Computed values

Within HSE06@PBE, the (11-20) surface of PbSnSeTe (R3m) (8.8 Å film) is found to have a calculated smallest direct gap of 1.200 eV.
Within MACE-MPA-0 (machine-learned potential), a 2D sheet of monoclinic Nb$_{2}$PdS$_{6}$ (C2/m, #12) (1L) (remark: doubtful: it includes the strain energy of another functional's geometry) is found to have an E$_{f}$ of -0.8 eV per atom.
Within AM05, Pb substituting for Sc (Pb$_{Sc}$) (site 1 of 2) in rhombohedral Sc$_{3}$GaO$_{6}$ (R$\bar{3}$, #148) (site fraction 1/12) is found to have a total spin moment per cell of 0.998 Bohr magnetons and a maximum atom-resolved spin moment of 0.253 Bohr magnetons.
Zn substituting for Ga (Zn$_{Ga}$) in A15 GaMo$_{3}$ (Pm$\bar{3}$n, #223) (site fraction 1/8) was studied in WC, where its electronic density of states near the Fermi level (within about 0.4 eV) equals 0.435 states/eV per atom.